Simulation summary

Within optB88-vdW, PbCdSn2Se4 in Imma (remark: doubtful: it includes the strain energy of another functional's geometry) is found to have an energy relative to the P2/m order of 0.023 meV/atom.
Within DFT (PBEsol), KRb2Ag3O6 in C2/m (C2/m order with 33% unlike pairs) is found to have an energy relative to the P2/m order of 0.462 meV/atom.
Cs2CaSnO4 in P1 was studied in MS-B86bl (remark: doubtful: it includes the strain energy of another functional's geometry), where its energy relative to the P2/m order equals -1.541 meV/atom.
AlSnGaNi₂ in Cm, monoclinic was studied in optB88-vdW (remark: doubtful: it includes the strain energy of another functional's geometry), where its energy relative to the P2/m order equals -12.04 meV/atom.
Within r2SCAN meta-GGA, PbCdCs₂O₄ in P1, triclinic is found to have an energy relative to the P2/m order of 8.283 meV/atom.
Pt₂SnZrSe₈ in Pm, monoclinic was studied in r²SCAN+rVV10, where its energy relative to the P2/m order equals -26.43 meV/atom.
ordered GaSe₀.₅S₀.₅ in P2₁/m, monoclinic was studied in RPA@r²SCAN, where its energy relative to the P2/m order equals 2.048 meV/atom.
Sc₄AsTeSeS in Imma, orthorhombic (Imma-ordered, unlike-pair fraction 100%) was studied in SCAN (remark: doubtful: it includes the strain energy of another functional's geometry), where its energy relative to the P2/m order equals 6.687 meV/atom.
Within r2SCAN meta-GGA, Sn₂PbMgTe₄ in Imma, orthorhombic (Imma-ordered, unlike-pair fraction 62%) is found to have an energy relative to the P2/m order of 1.354 meV/atom.
Within PET-MAD-S 1.6 (machine-learned potential), BiSnAg₂Te₄ in Imma, orthorhombic (Imma-ordered, unlike-pair fraction 46%) is found to have an energy relative to the P2/m order of 0.085 meV/atom.